First-principles data

When double perovskite Ca$_{2}$MnReO$_{6}$ is calculated with hybrid DFT (HSE06), the calculated band gap is 1.4 eV.
We ran DFT (r2SCAN) on Sc$_{2}$SbS (R$\bar{3}$m) and found that its density is 4.75 g/cm³, its energy above competing phases is 76 meV/atom, its cohesive energy is 4.93 eV/atom and its states at Fermi level is 0.47 per eV per atom.